Formula, Case, Method, Shortest N–Mg distance around N (×6) [Å], N–Mg bond-stretching force constant (6 nearest Mg neighbours) [eV/Å²]
MgO, "oxygen-site nitrogen, neutral charge state with 1 unpaired electron", HSE06, 2.13, 2.8